DFT results

Co8Ir (I4/mmm, #139), at 4 GPa
functional: r²SCAN
density of states N(E) averaged over approximately EF ± 0.2 eV: 0.787 states/eV per atom
spin polarization P close to the Fermi level: -68.04 %
max. atomic spin moment ms: 1.995 Bohr magnetons

L12-ordered CoPt3, uniaxially strained by -1% along [001]
functional: LDA (VWN)
density of states N(E) averaged over approximately EF ± 0.2 eV: 1.379 states/eV per atom
mean magnitude of the group velocity on the Fermi surface: 3.384 10⁵ m/s
spin polarization P close to the Fermi level: -39.56 %
max. atomic spin moment ms: 1.863 Bohr magnetons
lab value: unstrained CoPt3 (L1_2 ordered, Pm-3m): ordered moment 1.64 μB (for Co, bulk, chemically ordered, polarized neutron scattering)

Ba4Ni (Pm-3m, #221)
functional: GGA-PBEsol
density of states N(E) averaged over approximately EF ± 0.2 eV: 0.828 states/eV per atom
Voigt–Reuss–Hill shear modulus: 9.76 GPa
Hill-averaged Young's modulus: 24.02 GPa
C11: 26.95 GPa
C12: 8.79 GPa
C44: 10.24 GPa

Mg2Zr2Mn (I4/mmm), -2% uniaxial strain along [110]
functional: vdW-DF
density of states N(E) averaged over approximately EF ± 0.2 eV: 0.774 states/eV per atom

AgAuBa2In (Imm2, #44), uniaxially strained by -1.2% along [010]
functional: vdW-DF2
remark: doubtful: it relaxed to a cell whose proportions differ from the given one's by over 8%
density of states N(E) averaged over approximately EF ± 0.2 eV: 0.800 states/eV per atom
E_strained − E_unstrained: 0.394 meV per atom
applied uniaxial stress (σ > 0 for tension): -0.272 GPa

AlNi2Ti3 (P4/mmm, #123)
functional: TM
density of states N(E) averaged over approximately EF ± 0.2 eV: 1.100 states/eV per atom

GaHgIr2 (Fm-3m, #225)
functional: r²SCAN
density of states N(E) averaged over approximately EF ± 0.2 eV: 0.312 states/eV per atom
mean magnitude of the group velocity on the Fermi surface: 7.558 10⁵ m/s
Voigt–Reuss–Hill shear modulus: 12.36 GPa
Hill-averaged Young's modulus: 36.40 GPa
C11: 269.6 GPa
C12: 192.3 GPa

AsAuN2Ti4 (P-6m2, #187)
functional: revTPSS
density of states N(E) averaged over approximately EF ± 0.2 eV: 0.459 states/eV per atom

L12 Ni3Fe (Pm-3m), +4.5% biaxial strain in the (111) plane, other dimensions held
functional: rMS-RPBEl
density of states N(E) averaged over approximately EF ± 0.2 eV: 0.670 states/eV per atom
spin polarization P close to the Fermi level: -57.13 %
max. atomic spin moment ms: 3.165 Bohr magnetons
E_strained − E_unstrained: 57.68 meV per atom
mean in-plane normal stress in the tension-positive convention: 17.51 GPa
lab value: unstrained Ni3Fe (Cu3Au type, Pm-3m): ordered moment 2.97 μB (for Fe, ordered, neutron diffraction)

V3Ga3Al2 (Pmmm)
functional: GGA-PBEsol
density of states N(E) averaged over approximately EF ± 0.2 eV: 0.780 states/eV per atom
Voigt–Reuss–Hill shear modulus: 71.04 GPa
Hill-averaged Young's modulus: 182.6 GPa
Poisson's ratio from the Hill-averaged bulk and shear moduli: 0.285
isotropic aggregate VP: 6.188 km/s
transverse acoustic velocity vT in polycrystalline form: 3.391 km/s

ordered Hf2.5Ti0.5Rh2 (P4/mmm, #123)
functional: rSCAN
density of states N(E) averaged over approximately EF ± 0.2 eV: 0.768 states/eV per atom

Mo4TaZr (Cmmm, #65)
functional: AM05
density of states N(E) averaged over approximately EF ± 0.2 eV: 0.533 states/eV per atom